1. Al$_{7}$CrO$_{48}$Ta$_{16}$ (Cmmm, #65): r2SCAN magnetic moment 0.07 μB per atom
2. post-perovskite IrNaO$_{3}$: r2SCAN magnetic moment 0.00 μB per atom
3. AlBO$_{4}$Zn (Pnma, #62): HSE06 magnetic moment 0.00 μB per atom
4. La$_{3}$Li$_{3}$Sb$_{4}$ (I$\bar{4}$3d, #220): r2SCAN magnetic moment 0.00 μB per atom
5. HNb$_{3}$S$_{6}$Tl$_{2}$ (P6$_{3}$/mcm, #193): r2SCAN magnetic moment 0.00 μB per atom
6. CuK$_{2}$O$_{8}$V$_{2}$ (P4bm, #100): r2SCAN+U magnetic moment 0.00 μB per atom
7. As$_{2}$CsNi$_{2}$ (I4/mmm, #139): r2SCAN+rVV10 magnetic moment 0.00 μB per atom
8. CsRbLa2Th2Ti2O12 (P4mm): r2SCAN magnetic moment 0.00 μB per atom
9. AgGa5Se8 (P-4): r2SCAN+rVV10 magnetic moment 0.00 μB per atom
10. K4CuCl5 (P21/m): r2SCAN magnetic moment 0.00 μB per atom
11. Cu$_{2}$FePd$_{5}$Pt$_{4}$ (P4/mmm, #123): r2SCAN magnetic moment 0.00 μB per atom
12. Ir$_{6}$Ru$_{4}$Sb$_{11}$Te$_{9}$ (P1, #1): r2SCAN+rVV10 magnetic moment 0.00 μB per atom
13. Ti5Hg4 (I4/mmm): r2SCAN (remark: the magnetic order is undecided) magnetic moment 0.00 μB per atom
14. Ag$_{8}$GeHgIn$_{8}$S$_{7}$Te$_{7}$ (P1, #1): HSEsol magnetic moment 0.00 μB per atom
15. Bi$_{2}$CaSr (P$\bar{6}$m2, #187): r2SCAN+rVV10 magnetic moment 0.00 μB per atom
16. Ba3Ca2As2Te2 (R-3m): r2SCAN+rVV10 magnetic moment 0.00 μB per atom